{"compound": "Ca2AgMn2V3O12", "space_group": "I4_1/acd, #142", "method": "r²SCAN+U", "largest local moment [μB]": 4.15, "net magnetization [T]": 0.00, "energy gain of the FM state over the most stable alternative spin configuration [meV per magnetic atom]": -2}
{"compound": "Hg2OBr2", "space_group": "P-1, #2", "method": "HSE06", "heat of formation [eV atom⁻¹]": -0.46}
{"compound": "CaVO2 (10-14)", "space_group": "R-3m, #166", "method": "r²SCAN+U", "H adsorption energy at an anion site [eV]": 1.42}
{"compound": "EuZnSn3", "space_group": "I4mm, #107", "method": "r²SCAN+rVV10", "volume per atom [Å3/atom]": 26.6}
{"compound": "Pb5Cu10Hg3Zn2S20 (11-4)", "space_group": "C2, #5", "method": "r²SCAN", "surface formation energy [J m-2]": 0.31}
{"compound": "rock-salt magnesium oxide", "system": "Cu on the Mg site (Cu_Mg)", "method": "the study of a defect (r²SCAN, against HSE06's band edges)", "ΔHf of the defect at EF = E_VBM + Eg/2 in its most favorable growth limit [eV]": 0.66}
{"compound": "InGa2N3", "space_group": "P6_3mc, #186", "method": "r²SCAN", "density ρ [g/cc]": 6.44, "signed distance to the hull of all other phases (positive above) [meV/atom]": 76, "cohesive energy (E_coh) [eV atom⁻¹]": 4.13}
{"compound": "Zn2Sn2SbP3", "space_group": "C2, #5", "method": "a fit to the RPA's screening (on r²SCAN's bands)", "inverse screening length [Å⁻¹]": 1.20}